Calculated properties

α-quartz SiO2(0001) with 9.7 geminal silanols per nm² after 9.7 OH per nm² were exchanged for Cl, one impact of a neutral 25 eV Ar atom, normal impact, in-plane distance from the aim point 1.93 Å for Cl (height 0.7 Å) and 0.54 Å for O (depth 1.4 Å), sample at 0 K, depths referenced to the topmost host atom, negative outward by r2SCAN molecular dynamics (remark: the total energy wasn't well conserved; one trajectory, not a mean) => projectile kinetic energy at 1.2 fs 25.02 eV, projectile kinetic energy at 7.1 fs 24.96 eV, projectile kinetic energy at 13 fs 24.55 eV, projectile kinetic energy at 19 fs 23.19 eV, projectile kinetic energy at 25.1 fs 21.11 eV, projectile kinetic energy at 31.4 fs 18.90 eV
restructured amorphous Si3N4 with fluorine and NH, one impact of a neutral 50 eV Ar atom, incident at 55° from the normal, on a line that passes 0.90 Å from H 0.7 Å above the top and 0.89 Å from N at the top, slab at 0 K, depths below the host's highest atom, negative above it by r2SCAN molecular dynamics (remark: one trajectory, not a mean; a learned potential made the glass) => projectile kinetic energy at 0.8 fs 50.04 eV, projectile kinetic energy at 5 fs 50.02 eV, projectile kinetic energy at 9.2 fs 49.85 eV, projectile kinetic energy at 13.4 fs 48.61 eV, projectile kinetic energy at 17.7 fs 42.38 eV, projectile kinetic energy at 21.9 fs 30.42 eV
F-modified Si(100) (13.5 F nm⁻² added to the bare p(2×2) buckled-dimer reconstruction), one impact of a neutral 25 eV Cl atom, normal incidence, aimed 0.1 Å from the highest Si atom, on a line passing 1.30 Å from F 0.8 Å above the top and 1.50 Å from F 0.6 Å above the top, slab at 0 K, depth measured below the host's highest atom, negative above it by r2SCAN molecular dynamics (remark: one trajectory, not a mean) => projectile kinetic energy at 0.8 fs 25.18 eV, projectile kinetic energy at 6.1 fs 25.13 eV, projectile kinetic energy at 11.5 fs 24.28 eV, projectile kinetic energy at 17 fs 19.77 eV, projectile kinetic energy at 23.2 fs 4.98 eV, projectile kinetic energy at 27.9 fs 0.56 eV
clean amorphous Al2O3 surface, one impact of a neutral 35 eV Ar atom, polar angle 0°, aim offset 0.1 Å from the middle of the largest open gap between the top atoms, incoming line 0.60 Å from O (1.6 Å below top) and 1.78 Å from Al (1.7 Å below top), 0 K substrate, depths below the host's highest atom, negative above it by r2SCAN molecular dynamics (remark: one trajectory, not a mean; a learned potential made the glass) => projectile kinetic energy at 32.8 fs 7.47 eV, projectile kinetic energy at 45.5 fs 3.24 eV, projectile kinetic energy at 101.2 fs 1.41 eV, projectile kinetic energy at 148.7 fs 2.10 eV, projectile kinetic energy at 202.8 fs 2.98 eV, projectile kinetic energy at 237.3 fs 2.94 eV
uncovered TiN(100) substrate, one impact of a neutral 25 eV Ar atom, at normal incidence, trajectory 0.63 Å from the outermost N and 1.49 Å from Ti lying 0.2 Å below the top, 0 K substrate, depths referenced to the uppermost host atom, positive downward, negative above it by r2SCAN molecular dynamics (remark: one trajectory, not a mean) => projectile kinetic energy at 41.2 fs 0.64 eV, projectile kinetic energy at 77.6 fs 1.39 eV, projectile kinetic energy at 99.6 fs 2.14 eV, projectile kinetic energy at 118.6 fs 2.94 eV, projectile kinetic energy at 149.9 fs 3.93 eV, projectile kinetic energy at 164.5 fs 4.01 eV
hydroxylated monoclinic HfO2(-111) with 2.3 terminal OH and 2.3 bridging OH per nm², after 3.1 exchanges per nm² of OH for Cl, one impact of a neutral 50 eV Ar atom, normal incidence, aimed 0.1 Å from the highest Hf atom, on a line passing 1.87 Å from O at the top and 0.10 Å from Hf 1.0 Å below the top, slab at 0 K, at the moment of greatest force on the projectile by r2SCAN molecular dynamics (remark: the pseudopotentials make the closest collision's repulsion too high; the total energy wasn't well conserved; one trajectory, not a mean) => instantaneous projectile kinetic energy 1.49 eV